Calculated properties

Q: What does r2SCAN+D3(BJ) give for C6H4ClNO (P2_1, monoclinic) (+2% (100) biaxial strain) (remark: doubtful)?
A: The effective mass of electrons is 4.32 m₀.

Task: estimate the GLLB-SC result for Ti2PdS6 (P-1) (remark: doubtful).
Answer: effective mass of electrons 0.57 m₀